Simulation summary

r2SCAN predicts that PtPdBa3 (#12) has an average interband ε₂ between 800 and 2500 nm of 19.
r²SCAN+rVV10 shifted to the HSE06 gap predicts that MgLiSeI (#160) has a n_⊥c (λ = 589 nm) of 2.04 and a refractive index for 589 nm light polarised parallel to the c-axis of 2.02.